* monoclinic HfO2, F_i-Ca_Hf complex, charge -3, atom: Ca with 7 O at 2.23 to 2.47 Å and 1 F at 2.47 Å, part of the defect: HSE06 ΔSCF on r2SCAN geometries (remark: such values missed their lab check, which had only other elements) ΔE_B(Ca 2p) relative to Ca_Hf (q = -2) 0.20 eV
* monoclinic ZrO2 (space group P21/c), C on O's site next to Ca on Zr's site, charge -2, on the O site with 3 Zr at 2.05 to 2.16 Å, atom: Ca with 6 O at 2.20 to 2.38 Å, part of the defect: HSE06 ΔSCF on r2SCAN geometries (remark: such values missed their lab check, which had only other elements) ΔE_B(Ca 2p) relative to Ca_Zr (q = -2) 0.32 eV